Task: estimate the r²SCAN result for Ga-substituted ZnTe (F-43m, 1.56% Ga occupancy on the Zn site, 2.8×10²⁰ cm⁻³) (neutral dopant in a periodic supercell, lattice parameters fixed at undoped r2SCAN+rVV10 values, -43m site symmetry) (remark: not checked against measurements).
Answer: mean NN distance d$_{NN}$ of Ga 2.758 Å, Ga off-centering distance 0.00 Å, total magnetization per dopant atom 0.93 μ_B and average bond length of the replaced host atom before doping 2.633 Å